Simulation summary

Q: What does HSE06 on r2SCAN geometries give for an O vacancy holding one H (charge 0; as H on metal; the missing O was bonded to 3 Ga; nearest metals Ga at 1.8 Å, Ga at 2.0 Å, Ga at 2.1 Å, Ga at 3.2 Å and Ga at 3.4 Å) in amorphous Ga-Zn oxide (Ga:Zn = 5:1) (remark: not checked against measurements; a learned potential made the glass; it may ionize in a larger cell; this form is never the stable one in HSE06)?
A: The square root of the second central moment of the full EPR spectrum due to In, Ga and H hyperfine interactions is 190.0 mT, the second-moment width √M2 of the full In, Ga and H ESR hyperfine envelope omitting the nucleus with the largest share of M2 is 11.1 mT and the effective fraction of the ~170-atom cell over which the spin is delocalised (participation ratio) is 0.019.

Q: What does HSE06 on r2SCAN geometries give for an O vacancy (charge +1; the missing O was bonded to 3 Ga; nearest metals Ga at 1.7 Å, Ga at 1.7 Å, Ga at 1.8 Å, Ga at 3.7 Å and Ga at 3.7 Å) in amorphous form of Ga₂O₃ (remark: not checked against measurements; a learned potential made the glass; this form is never the stable one in HSE06)?
A: The square root of the second central moment of the full EPR spectrum due to In, Ga and H hyperfine interactions is 74.6 mT, the second-moment width √M2 of the full In, Ga and H ESR hyperfine envelope omitting the nucleus with the largest share of M2 is 45.3 mT and the effective fraction of the ~180-atom cell over which the spin is delocalised (participation ratio) is 0.041.

Q: What does HSE06 on r2SCAN geometries give for an O vacancy (charge +1; the missing O was bonded to 1 Ga and 2 Zn; nearest metals Zn at 1.6 Å, Ga at 2.0 Å, Zn at 2.2 Å, Ga at 3.2 Å and In at 3.6 Å) in amorphous 1:4:1 indium-gallium-zinc oxide (remark: not checked against measurements; a learned potential made the glass; this form is never the stable one in HSE06)?
A: The square root of the second central moment of the full EPR spectrum due to In, Ga and H hyperfine interactions is 36.6 mT, the second-moment width √M2 of the full In, Ga and H ESR hyperfine envelope omitting the nucleus with the largest share of M2 is 9.1 mT and the effective fraction of the ~170-atom cell over which the spin is delocalised (participation ratio) is 0.042.

Task: estimate the HSE06 on r2SCAN geometries result for an O vacancy holding one H (charge 0; as H on metal; the missing O was bonded to 2 Ga and 1 Zn; nearest metals Zn at 1.6 Å, Ga at 1.8 Å, Zn at 3.0 Å, Ga at 3.0 Å and Zn at 3.4 Å) in amorphous Ga-Zn oxide (Ga:Zn = 1:2) (remark: not checked against measurements; a learned potential made the glass; this form is never the stable one in HSE06).
Answer: square root of the second central moment of the full EPR spectrum due to In, Ga and H hyperfine interactions 47.0 mT, second-moment width √M2 of the full In, Ga and H ESR hyperfine envelope omitting the nucleus with the largest share of M2 1.0 mT and effective fraction of the ~160-atom cell over which the spin is delocalised (participation ratio) 0.045

Q: What does LAK on r2SCAN geometries give for interstitial H (charge 0; with a neutral H atom or a hole on O) in amorphous gallium zinc oxide with an atomic Ga:Zn ratio of 1:5 (remark: not checked against measurements; a learned potential made the glass; such forms are almost never the stable ones; some sites aren't minima in HSE06; some sites ionize in HSE06)?
A: The total In, Ga and H hyperfine broadening of the ESR signal (1σ), average of 9 sites is 8.7 mT, the standard deviation σ of the entire electron paramagnetic resonance spectrum due to indium, gallium and hydrogen hyperfine splittings, smallest of 9 sites is 4.9 mT, the SD of the complete ESR hyperfine pattern from In, Ga and H (maximum of 9 sites) is 11.6 mT and the site-to-site scatter (1σ, 9 sites) in the standard deviation of the entire EPR pattern arising from In, Ga and H hyperfine interactions is 2.5 mT.

Task: estimate the HSE06 on r2SCAN geometries result for an O vacancy (charge +1; the missing O was bonded to 3 In; nearest metals In at 1.9 Å, In at 2.0 Å, In at 2.2 Å, Zn at 3.1 Å and In at 3.2 Å) in amorphous form of InGaZnO₄ (remark: not checked against measurements; a learned potential made the glass; it may ionize in a larger cell; this form is never the stable one in HSE06).
Answer: square root of the second central moment of the full EPR spectrum due to In, Ga and H hyperfine interactions 320.9 mT, second-moment width √M2 of the full In, Ga and H ESR hyperfine envelope omitting the nucleus with the largest share of M2 48.1 mT and effective fraction of the ~170-atom cell over which the spin is delocalised (participation ratio) 0.047

Q: What does HSE06 on r2SCAN geometries give for an O vacancy holding one H (charge 0; as H on metal; the missing O was bonded to 3 In; nearest metals In at 1.9 Å, In at 2.1 Å, In at 2.5 Å, Zn at 2.6 Å and In at 3.6 Å) in amorphous 3:1:1 indium-gallium-zinc oxide (remark: not checked against measurements; a learned potential made the glass; this form is never the stable one in HSE06)?
A: The square root of the second central moment of the full EPR spectrum due to In, Ga and H hyperfine interactions is 330.4 mT, the second-moment width √M2 of the full In, Ga and H ESR hyperfine envelope omitting the nucleus with the largest share of M2 is 183.8 mT and the effective fraction of the ~170-atom cell over which the spin is delocalised (participation ratio) is 0.042.

Task: estimate the HSE06 on r2SCAN geometries result for an O vacancy (charge +1; the missing O was bonded to 3 Ga; nearest metals Ga at 1.5 Å, Ga at 1.9 Å, Ga at 2.1 Å, Ga at 3.2 Å and Ga at 3.5 Å) in amorphous indium gallium oxide with an atomic In:Ga ratio of 1:5 (remark: not checked against measurements; a learned potential made the glass; this form is never the stable one in HSE06).
Answer: square root of the second central moment of the full EPR spectrum due to In, Ga and H hyperfine interactions 89.2 mT, second-moment width √M2 of the full In, Ga and H ESR hyperfine envelope omitting the nucleus with the largest share of M2 15.3 mT and effective fraction of the ~180-atom cell over which the spin is delocalised (participation ratio) 0.032

Q: What does HSE06 on r2SCAN geometries give for an O vacancy (charge +1; the missing O was bonded to 1 In, 1 Ga and 2 Zn; nearest metals Ga at 1.6 Å, Zn at 1.9 Å, Zn at 2.3 Å, In at 2.7 Å and Ga at 3.5 Å) in amorphous 1:3:2 indium-gallium-zinc oxide (remark: not checked against measurements; a learned potential made the glass; this form is never the stable one in HSE06)?
A: The square root of the second central moment of the full EPR spectrum due to In, Ga and H hyperfine interactions is 112.6 mT, the second-moment width √M2 of the full In, Ga and H ESR hyperfine envelope omitting the nucleus with the largest share of M2 is 6.2 mT and the effective fraction of the ~170-atom cell over which the spin is delocalised (participation ratio) is 0.028.

Q: What does DFT-r2SCAN give for an O vacancy (charge +1; the missing O was bonded to 3 Ga; nearest metals Ga at 1.8 Å, Ga at 2.5 Å, Ga at 2.7 Å, In at 3.0 Å and Ga at 3.3 Å) in amorphous In-Ga oxide (In:Ga = 1:1) (remark: not checked against measurements; a learned potential made the glass; it may ionize in a larger cell; this form is never the stable one in HSE06)?
A: The square root of the second central moment of the full EPR spectrum due to In, Ga and H hyperfine interactions is 95.8 mT, the second-moment width √M2 of the full In, Ga and H ESR hyperfine envelope omitting the nucleus with the largest share of M2 is 39.2 mT and the effective fraction of the ~180-atom cell over which the spin is delocalised (participation ratio) is 0.039.

Task: estimate the DFT-r2SCAN result for an O vacancy (charge +1; the missing O was bonded to 1 In and 2 Ga; nearest metals Ga at 1.7 Å, Ga at 2.2 Å, In at 2.2 Å, In at 3.2 Å and Ga at 3.2 Å) in amorphous indium gallium oxide with an atomic In:Ga ratio of 3:1 (remark: not checked against measurements; a learned potential made the glass; this form is never the stable one in HSE06).
Answer: square root of the second central moment of the full EPR spectrum due to In, Ga and H hyperfine interactions 73.6 mT, second-moment width √M2 of the full In, Ga and H ESR hyperfine envelope omitting the nucleus with the largest share of M2 35.9 mT and effective fraction of the ~180-atom cell over which the spin is delocalised (participation ratio) 0.045

Task: estimate the HSE06 on r2SCAN geometries result for interstitial H (charge 0; as H on metal; nearest metals Zn at 1.7 Å, Ga at 2.0 Å, In at 2.9 Å, In at 3.0 Å and Ga at 3.2 Å) in amorphous 2:1:2 indium-gallium-zinc oxide (remark: not checked against measurements; a learned potential made the glass; the structure isn't a minimum in HSE06; this form is never the stable one in HSE06).
Answer: square root of the second central moment of the full EPR spectrum due to In, Ga and H hyperfine interactions 17.7 mT, second-moment width √M2 of the full In, Ga and H ESR hyperfine envelope omitting the nucleus with the largest share of M2 8.5 mT and effective fraction of the ~160-atom cell over which the spin is delocalised (participation ratio) 0.038

Task: estimate the DFT-r2SCAN result for interstitial H (charge 0; as H on metal; nearest metals Zn at 1.9 Å, Zn at 2.8 Å, Zn at 3.0 Å, In at 3.0 Å and In at 3.1 Å) in amorphous indium zinc oxide with an atomic In:Zn ratio of 5:1 (remark: not checked against measurements; a learned potential made the glass; this form is never the stable one in HSE06).
Answer: square root of the second central moment of the full EPR spectrum due to In, Ga and H hyperfine interactions 21.4 mT, second-moment width √M2 of the full In, Ga and H ESR hyperfine envelope omitting the nucleus with the largest share of M2 7.6 mT and effective fraction of the ~170-atom cell over which the spin is delocalised (participation ratio) 0.023

Task: estimate the HSE06 on r2SCAN geometries result for interstitial H (charge 0; as H on metal; nearest metals Ga at 1.7 Å, Ga at 2.7 Å, In at 2.9 Å, Ga at 3.0 Å and Ga at 3.1 Å) in amorphous In-Ga-Zn oxide (In:Ga:Zn = 1:2:1) (remark: not checked against measurements; a learned potential made the glass; this form is never the stable one in HSE06).
Answer: square root of the second central moment of the full EPR spectrum due to In, Ga and H hyperfine interactions 21.6 mT, second-moment width √M2 of the full In, Ga and H ESR hyperfine envelope omitting the nucleus with the largest share of M2 12.4 mT and effective fraction of the ~170-atom cell over which the spin is delocalised (participation ratio) 0.026

Task: estimate the DFT-r2SCAN result for an O vacancy (charge +1; the missing O was bonded to 2 Ga and 2 Zn; nearest metals Ga at 1.8 Å, Zn at 1.9 Å, Ga at 2.4 Å, Zn at 2.4 Å and Ga at 3.5 Å) in amorphous 1:3:6 indium-gallium-zinc oxide (remark: not checked against measurements; a learned potential made the glass; this form is never the stable one in HSE06).
Answer: square root of the second central moment of the full EPR spectrum due to In, Ga and H hyperfine interactions 100.1 mT, second-moment width √M2 of the full In, Ga and H ESR hyperfine envelope omitting the nucleus with the largest share of M2 2.9 mT and effective fraction of the ~150-atom cell over which the spin is delocalised (participation ratio) 0.037

Q: What does HSE06 on r2SCAN geometries give for an O vacancy (charge +1; the missing O was bonded to 2 Ga and 1 Zn; nearest metals Zn at 1.9 Å, Ga at 1.9 Å, Ga at 2.5 Å, Ga at 3.1 Å and Ga at 3.2 Å) in amorphous Ga-Zn oxide (Ga:Zn = 2:1) (remark: not checked against measurements; a learned potential made the glass; this form is never the stable one in HSE06)?
A: The square root of the second central moment of the full EPR spectrum due to In, Ga and H hyperfine interactions is 73.2 mT, the second-moment width √M2 of the full In, Ga and H ESR hyperfine envelope omitting the nucleus with the largest share of M2 is 3.3 mT and the effective fraction of the ~170-atom cell over which the spin is delocalised (participation ratio) is 0.035.

Q: What does DFT-r2SCAN give for an O vacancy (charge +1; the missing O was bonded to 1 In, 1 Ga and 2 Zn; nearest metals Ga at 1.8 Å, Zn at 2.2 Å, Zn at 2.3 Å, In at 2.5 Å and Zn at 3.5 Å) in amorphous 2:1:3 indium-gallium-zinc oxide (remark: not checked against measurements; a learned potential made the glass; this form is never the stable one in HSE06)?
A: The square root of the second central moment of the full EPR spectrum due to In, Ga and H hyperfine interactions is 57.7 mT, the second-moment width √M2 of the full In, Ga and H ESR hyperfine envelope omitting the nucleus with the largest share of M2 is 10.9 mT and the effective fraction of the ~160-atom cell over which the spin is delocalised (participation ratio) is 0.053.

Q: What does DFT-r2SCAN give for an O vacancy (charge +1; the missing O was bonded to 1 In, 1 Ga and 2 Zn; nearest metals Zn at 2.2 Å, Ga at 2.3 Å, In at 2.5 Å, Zn at 2.7 Å and Zn at 2.9 Å) in amorphous 1:1:2 indium-gallium-zinc oxide (remark: not checked against measurements; a learned potential made the glass; this form is never the stable one in HSE06)?
A: The square root of the second central moment of the full EPR spectrum due to In, Ga and H hyperfine interactions is 64.3 mT, the second-moment width √M2 of the full In, Ga and H ESR hyperfine envelope omitting the nucleus with the largest share of M2 is 9.7 mT and the effective fraction of the ~160-atom cell over which the spin is delocalised (participation ratio) is 0.046.

Q: What does HSE06 on r2SCAN geometries give for interstitial H (charge 0; as H on metal; nearest metals Zn at 1.7 Å, Zn at 1.7 Å, In at 2.8 Å, Zn at 3.0 Å and In at 3.0 Å) in amorphous In-Zn oxide (In:Zn = 1:5) (remark: not checked against measurements; a learned potential made the glass; the structure isn't a minimum in HSE06; this form is never the stable one in HSE06)?
A: The square root of the second central moment of the full EPR spectrum due to In, Ga and H hyperfine interactions is 11.3 mT, the second-moment width √M2 of the full In, Ga and H ESR hyperfine envelope omitting the nucleus with the largest share of M2 is 8.5 mT and the effective fraction of the ~150-atom cell over which the spin is delocalised (participation ratio) is 0.051.

Task: estimate the HSE06 on r2SCAN geometries result for an O vacancy holding two H (charge +1; as two H on metals; the missing O was bonded to 2 In and 1 Ga; nearest metals Ga at 1.7 Å, In at 2.1 Å, Zn at 3.1 Å, In at 3.3 Å and Zn at 3.3 Å) in amorphous 5:1:6 indium-gallium-zinc oxide (remark: not checked against measurements; a learned potential made the glass; the structure isn't a minimum in HSE06; this form is never the stable one in HSE06).
Answer: square root of the second central moment of the full EPR spectrum due to In, Ga and H hyperfine interactions 19.7 mT, second-moment width √M2 of the full In, Ga and H ESR hyperfine envelope omitting the nucleus with the largest share of M2 9.4 mT and effective fraction of the ~160-atom cell over which the spin is delocalised (participation ratio) 0.032

Task: estimate the LAK on r2SCAN geometries result for an O vacancy holding one H (charge 0; with one electron trapped on metals) in amorphous In-Ga-Zn oxide (In:Ga:Zn = 2:1:1) (remark: not checked against measurements; a learned potential made the glass; such forms are almost never the stable ones; some sites may ionize in a larger cell; some sites ionize in HSE06).
Answer: total In, Ga and H hyperfine broadening of the ESR signal (1σ), average of 4 sites 133.3 mT, standard deviation σ of the entire electron paramagnetic resonance spectrum due to indium, gallium and hydrogen hyperfine splittings, smallest of 4 sites 42.6 mT, SD of the complete ESR hyperfine pattern from In, Ga and H (maximum of 4 sites) 258.8 mT and site-to-site scatter (1σ, 4 sites) in the standard deviation of the entire EPR pattern arising from In, Ga and H hyperfine interactions 90.6 mT

Q: What does LAK on r2SCAN geometries give for an O vacancy holding one H (charge 0; as H on metal; the missing O was bonded to 2 Ga and 1 Zn; nearest metals Zn at 1.9 Å, Ga at 1.9 Å, Ga at 2.3 Å, Zn at 3.3 Å and Ga at 3.3 Å) in amorphous gallium zinc oxide with an atomic Ga:Zn ratio of 1:1 (remark: not checked against measurements; a learned potential made the glass; this form is never the stable one in HSE06)?
A: The square root of the second central moment of the full EPR spectrum due to In, Ga and H hyperfine interactions is 45.8 mT, the second-moment width √M2 of the full In, Ga and H ESR hyperfine envelope omitting the nucleus with the largest share of M2 is 19.5 mT and the effective fraction of the ~160-atom cell over which the spin is delocalised (participation ratio) is 0.053.